Calculated properties

formula & case & functional & remark & result \\
\hline
interstitial oxygen in amorphous indium gallium zinc oxide (In:Ga:Zn = 1:1:2) & at a site where it rests at charge 0 as a peroxide ion, with O bonded to Ga at 1.89 Å, Ga at 1.97 Å, and O bonded to Zn at 2.10 Å, In at 2.14 Å, Fermi level at the conduction band minimum, against ½O2 & HSE & a learned potential made the glass; not checked against measurements, and a related check on crystals missed; a single hole may be bound too weakly; one site in one model & formation energy (charge -1) 0.32 eV \\
Ru(acac)2(CO) adsorbed on Al-terminated RuAl(100) & acac: acetylacetonate & RPBE//rev-vdW-DF2 & the same calculation in rev-vdW-DF2 missed its lab check; some starts fell apart, so it may be short-lived & formation energy (against Ru(s), CH4(g), H2O(g) and H2(g)) 11.56 eV \\
O interstitial in amorphous In-Ga-O (In:Ga = 1:5) & at a site where it rests at charge 0 as a peroxide ion, with O bonded to Ga at 1.97 Å, Ga at 2.01 Å, and O bonded to Ga at 1.95 Å, In at 2.23 Å, Fermi level at the conduction band minimum, against ½O2 & HSE & a learned potential made the glass; not checked against measurements, and a related check on crystals missed; a single hole may be bound too weakly; one site in one model & formation energy (charge -1) 0.38 eV \\
acac adsorbed on Sc/Si-terminated ScSi(010) (axes c < a < b) & acac: acetylacetonate & optB88-vdW//rev-vdW-DF2 & the same calculation in rev-vdW-DF2 missed its lab check; the program warned about an electronic state & formation energy (against CH4(g), H2O(g) and H2(g)) 1.87 eV \\
cyclo[C(C)CCC(C)CHCH] surface species on ruthenium (10-15) & - & RPBE//rev-vdW-DF2 & the same calculation in rev-vdW-DF2 missed its lab check & formation energy (against CH4(g) and H2(g)) 11.87 eV \\
RhCl on Rh(211) with 3.7 preadsorbed Cl atoms per nm² & in-plane cell area 1.07 nm² & rev-vdW-DF2 & this method missed its lab check on clean surfaces & formation energy (against Rh(s), HCl(g) and H2(g)) -0.80 eV; change in adsorption energy from the clean surface (positive if weaker) 0.37 eV \\
H2O impurity (one molecule, intact or as two OH) in amorphous 5:1:6 In-Ga-Zn oxide & at a site beside a void where it rests at charge 0 as two hydroxyls, with O bonded to In at 2.18 Å, In at 2.29 Å, In at 2.34 Å, and O bonded to Zn at 1.98 Å, In at 2.18 Å, Fermi level at the conduction band minimum, against water vapour & HSE06 (relaxed in HSE06) & a learned potential made the glass; not checked against measurements, and a related check on crystals missed; without dispersion; one site in one model; includes a lasting rearrangement of the glass & formation energy (charge 0) -0.65 eV \\
PF2–NiSi(010) adsorption system (nickel/silicon surface termination, Miller indices in the b < a < c setting) & - & r²SCAN+rVV10//rev-vdW-DF2 & the same calculation in rev-vdW-DF2 missed its lab check & formation energy (against HF(g), PH3(g) and H2(g)) -2.13 eV \\
TaNI adsorbed on N-terminated ε-TaN(10-11) & - & RPBE//rev-vdW-DF2 & the same calculation in rev-vdW-DF2 missed its lab check & formation energy (against Ta(s), HI(g), NH3(g) and H2(g)) -2.31 eV \\
Ti(CH3)Cl2 on Al-terminated Al3Ti(110) & - & r²SCAN+rVV10//rev-vdW-DF2 & the same calculation in rev-vdW-DF2 missed its lab check; may include the slab's own magnetism & formation energy (against Ti(s), CH4(g), HCl(g) and H2(g)) -3.73 eV \\
cyclo[CCHCH2CHCHCH] adsorbed on Co(0001) & - & optB88-vdW//rev-vdW-DF2 & the same calculation in rev-vdW-DF2 missed its lab check & formation energy (against CH4(g) and H2(g)) 5.90 eV \\
Cu(P(CH3)3)Cp adsorbed on Al-terminated θ-CuAl2(001) & - & r²SCAN+rVV10//rev-vdW-DF2 & the same calculation in rev-vdW-DF2 missed its lab check & formation energy (against Cu(P(CH3)3)Cp(g)) -1.78 eV; formation energy (against Cu(s), CH4(g), PH3(g) and H2(g)) 6.79 eV \\
missing oxygen atom in amorphous In-Zn oxide with an In-to-Zn atomic ratio of 2:1 & mean over sites, Fermi level at the conduction band minimum, against ½O2 & HISS & a learned potential made the glass; not checked against measurements & formation energy (charge +2) 3.02 eV \\
SiBr2I adsorbed on Si-terminated TiSi2(111) (Strukturbericht C54) & - & r²SCAN+rVV10//rev-vdW-DF2 & the same calculation in rev-vdW-DF2 missed its lab check & formation energy (against HBr(g), SiH4(g), HI(g) and H2(g)) -3.39 eV \\
nitrogen incorporated in place of oxygen in the amorphous Ga2O3 network & n-type limit (E_F at the CBM), ½N2 and ½O2 reservoirs, O site with pre-defect bonds to Ga of 1.86, 1.94, 2.05 and 2.08 Å & DD-PBE0 & a learned potential made the glass; not checked against measurements, and a related check on crystals missed; a single hole may be bound too weakly; one site in one model & formation energy (charge 0) 4.75 eV \\
Al(EtCp)(CH3) adsorbed on Al/Ir-terminated IrAl(110) & - & RPBE//rev-vdW-DF2 & the same calculation in rev-vdW-DF2 missed its lab check & formation energy (against Al(s), CH4(g) and H2(g)) 7.06 eV \\
O vacancy binding two H atoms in amorphous Ga-Zn-O (Ga:Zn = 1:2) & mean over sites, E_F = E_c, versus ½O2 and ½H2 & HISS & a learned potential made the glass; not checked against measurements & formation energy (charge +2) 4.66 eV; formation energy (charge 0) 3.84 eV \\
vacant O site near the boundary between Al2O3 and GaN(0001) & 1.1 Å deep in a-Al2O3 on N-face GaN (000-1), interface 2, 3 Al neighbours, Fermi level at the GaN valence-band maximum, chemical potential from the O2 molecule & r²SCAN & one site in one model; not checked against measurements & formation energy (charge +1) 5.30 eV \\
interstitial hydrogen close to the interface of m-ZrO2(001) with amorphous SiO2 & 6.3 Å into the amorphous SiO2 from interface 1, bonded to 1 O at charge +1, bonded to 1 Si at charge -1, Fermi level at the VBM of monoclinic ZrO2, against H2 molecules & HSE & one site in one model; its depth differs with its charge; not checked against measurements & formation energy (charge -1) 5.64 eV \\
CH3C(C)CH2/Ir(111) & - & r²SCAN+rVV10//rev-vdW-DF2 & the same calculation in rev-vdW-DF2 missed its lab check & formation energy (against CH4(g) and H2(g)) 2.89 eV \\
CH3C(O)2CHC(CH)O/Mo(110) & - & RPBE//rev-vdW-DF2 & the same calculation in rev-vdW-DF2 missed its lab check & formation energy (against CH4(g), H2O(g) and H2(g)) 5.33 eV \\
missing O atom near the interface of amorphous Al2O3 with amorphous InGa3Zn2O8 & a-InGa3Zn2O8 side, 5.0 Å from interface 1, local coordination 2 Ga + 2 Zn, Fermi level at the valence band maximum of a-InGa3Zn2O8, O2 molecule reference & HSE & one site in one model; includes a wider rearrangement of the stack; not converged with the cell's size; a lower structure may be missing; not checked against measurements & formation energy (charge +2) -1.80 eV \\
interstitial H near the interface of amorphous Al2O3 on amorphous In3GaZn2O8 & 0.5 Å into the amorphous Al2O3 from interface 2, bonded to 1 O at charge +1, bonded to 1 In + 1 Zn at charge -1, Fermi level at the VBM of amorphous In3GaZn2O8, against H2 molecules & HISS & one site in one model; its depth differs with its charge; not checked against measurements & formation energy (charge +1) -3.75 eV \\
CoSi2(110) slab, Co/Si-terminated, with adsorbed atomic O & - & optB88-vdW//rev-vdW-DF2 & the same calculation in rev-vdW-DF2 missed its lab check & formation energy (against H2O(g) and H2(g)) -1.44 eV \\